Simulation summary

Calculations on 3R-MoSe₂ [R3m, No. 160] (+1.5% axial strain along [112̄0] at fixed cross-section) with r2SCAN+D3(BJ) yield a strain energy per atom of 2.385 meV/atom and an axial stress under uniaxial loading (tensile positive) of 2.638 GPa.

With WC, we obtain for In₂AuAg [P3̄m1, No. 164] (at the lattice parameters of PdAuIn₂) a density of states within about 0.2 eV of the Fermi energy of 0.401 states/eV per atom and a mean carrier speed at the Fermi energy of 10.57 10⁵ m/s.

With DFT-HSE06, we obtain for Sc2IrCu [Fm-3m] (+0.8% biaxial strain in the (110) plane) a density of states within about 0.2 eV of the Fermi energy of 0.440 states/eV per atom, a mean carrier speed at the Fermi energy of 5.791 10⁵ m/s, a strain energy per atom of 1.368 meV/atom and a mean in-plane stress (negative in compression) of 1.585 GPa.

Calculations on HgCd₂SSe₂ [P3m1, No. 156] with DFT-r2SCAN yield a ΔE_f of -0.6 eV/atom.

With RPA@PBEsol, we obtain for TiNiCoAl [F-43m] (remark: doubtful: it includes the strain energy of another functional's geometry) a ΔE_f of -0.6 eV/atom.

Calculations on AlGaSe5 [I-4] with DFT-r2SCAN yield a wavenumber of the lowest-lying optical phonon at the Brillouin zone centre (negative if imaginary) of 90.78 cm-1, an average electronic part of the relative permittivity of 8.645, a direction-averaged n(0) of 2.940 and a birefringence n_∥ − n_⊥ relative to the optic axis of -0.647.

With DFT-PBEsol, we obtain for ordered Ga₀.₄Al₀.₆N [R3m, No. 160] (remark: doubtful) a lattice contribution to the c-axis thermal conductivity at room temperature of 54.52 W/(m K).

Calculations on Mo2InGaO6 [Pm] with DFT (LDA) (remark: doubtful: it includes the strain energy of another functional's geometry) yield a ΔE_f of -1.6 eV/atom.

Calculations on V₄Ta [I4/m, No. 87] with DFT-PBEsol yield a Debye temperature from elastic constants of 272.1 K.

Calculations on ordered Cd₀.₈Zn₀.₂S₀.₆Se₀.₄ [Imm2, No. 44] with DFT-r2SCAN yield a hole effective mass m_h* harmonically averaged over directions of 0.361 m₀.

With AM05, we obtain for TiNbCu2 [P4/mmm] (on the lattice of TiNbZn2) a density of states within about 0.2 eV of the Fermi energy of 1.107 states/eV per atom and a mean carrier speed at the Fermi energy of 3.676 10⁵ m/s.

With PET-OMAD-S+D3(BJ) (machine-learned potential), we obtain for In₇As₂Sb₅ [R3m, No. 160] a volume of 32 Å^3/atom.

With DFT-PBEsol, we obtain for TiCaK₂S₄ [P2/m, No. 10] a polycrystalline shear wave velocity of 3.323 km s⁻¹ and a Debye temperature from elastic constants of 386.7 K.

With PET-OMat-S (machine-learned potential), we obtain for V2Al [Cmcm] a bulk modulus K of 149 GPa.

Calculations on LiTiPtAl [F-43m] with PBEsol on HSE06 bands + spin-orbit coupling yield a μ_n (directional avg., T = 300 K) of 61.30 cm²/(V s) and a hole mobility μ_h at room temperature (averaged over directions) of 20.52 cm²/(V s).

With r2SCAN+rVV10, we obtain for PbCs₂ClI₃Br₂ [Fmm2, No. 42] a ΔE_f of -1.4 eV/atom.